Computed values

Calculations on H interstitial near the interfaces of HfO2 on SiO2 on Si(110) (0.6 Å into the Si from interface 1, the upper (110) face of Si against SiO2, bonded to 1 Si at charge +1, bonded to 1 Si at charge -1) with HSE (remark: one site in one model; one charge is only metastable; this method missed its lab check; includes rebonding) yield a vertical (Franck–Condon) transition level from charge state 0 to +1, above EV of Si of 0.76 eV, a Franck-Condon shift in the final state of the 0 → +1 charge transition of 0.53 eV and a 1D configuration coordinate offset ΔQ, charge states +1/0 of 9.0 amu^½ Å. Calculations on O_i close to the Si(001)–HfO2 boundary (0.5 Å into the amorphous HfO2 from interface 1, the upper (001) face of Si against HfO2, bonded to 1 Hf + 2 Si at charge 0, bonded to 1 Hf + 1 Si at charge -2) with HSE (remark: one site in one model; one charge is only metastable; its rebonding leaves an atom further out short of a bond; the defect moves or rebonds away from this site; not converged with the cell's size; this method missed its lab check; includes rebonding) yield a vertical (Franck–Condon) transition level from charge state -1 to 0, above EV of Si of 0.54 eV, a Franck-Condon shift in the final state of the -1 → 0 charge transition of 3.35 eV and a 1D configuration coordinate offset ΔQ, charge states 0/-1 of 14.4 amu^½ Å. With HSE, we obtain for V_Si near the interface of ZrO2-capped SiO2 on Si(001) (1.7 Å into the Si from interface 1, the upper (001) face of Si against SiO2, at a site bonded to 4 Si) (remark: one site in one model; one charge is only metastable; a nearby site is lower; a lower state of another sort isn't counted; the defect moves or rebonds away from this site; includes a wider rearrangement of the stack; this method missed its lab check) a vertical (Franck–Condon) transition level from charge state +2 to +1, above EV of Si of 0.19 eV, a Franck-Condon shift in the final state of the +2 → +1 charge transition of 0.21 eV and a 1D configuration coordinate offset ΔQ, charge states +2/+1 of 2.3 amu^½ Å. With HSE, we obtain for V_Si near the Al2O3/Si(001) interface (8.6 Å into the Si from interface 2, the lower (001) face of Si against Al2O3, at a site bonded to 4 Si) (remark: one site in one model; a broken-symmetry spin state; this method missed its lab check) a vertical (Franck–Condon) transition level from charge state +1 to 0, above EV of Si of 0.35 eV, a Franck-Condon shift in the final state of the +1 → 0 charge transition of 0.18 eV, a vertical (Franck–Condon) transition level from charge state 0 to +1, above EV of Si of 0.01 eV, a Franck-Condon shift in the final state of the 0 → +1 charge transition of 0.15 eV and a 1D configuration coordinate offset ΔQ, charge states +1/0 of 2.3 amu^½ Å. Calculations on N on Si's site near the interface of SiO2 on Si(001) (1.5 Å into the Si from interface 2, at a site bonded to 2 O + 2 Si) with HSE (remark: one site in one model; one charge is only metastable; a nearby site is lower; a lower state of another sort isn't counted; includes a wider rearrangement of the stack; its rebonding leaves an atom further out short of a bond; this method missed its lab check; includes rebonding) yield a vertical (Franck–Condon) transition level from charge state -2 to -1, above EV of Si of 0.62 eV, a Franck-Condon shift in the final state of the -2 → -1 charge transition of 3.46 eV and a 1D configuration coordinate offset ΔQ, charge states -1/-2 of 13.8 amu^½ Å.